niobium vanadium oxide NbVO$_{5}$ (P4/nmm) by PET-MAD-S 1.6 (machine-learned potential) -> elastic constant C44 41.59 GPa, Poisson's ratio (Hill average) 0.252, longitudinal speed of sound in a polycrystal 5.865 km/s, transverse speed of sound in a polycrystal 3.376 km/s, elastic Debye temperature 468.3 K
RuGa (Immm) by PBEsol -> density of states within about 0.2 eV of the Fermi level 0.742 states/eV per atom, mean Fermi velocity 4.286 10⁵ m/s, shear modulus (Hill average) 73.73 GPa, Young's modulus (Hill average) 197.7 GPa, Poisson's ratio (Hill average) 0.341, longitudinal speed of sound in a polycrystal 5.498 km/s
platinum telluride PtTe$_{2}$ (P6$_{3}$mc) by rev-vdW-DF2 -> density of states within about 0.2 eV of the Fermi level 0.373 states/eV per atom, energy relative to the octahedral (1T) structure 23.10 meV/atom
W2FePt9 (P4/mmm) by PBEsol -> bulk modulus 284 GPa